Calculations on Ta$_3$HfSi$_4$ in Pmm2 (at 5 GPa) with DFT (PBE) yield a computed bandgap energy of 0.00 eV. With DFT (PBEsol), we obtain for Ni6BSi2 in P-62m (remark: doubtful: it includes the strain energy of another functional's geometry) a heat of formation of -0.52 eV per atom.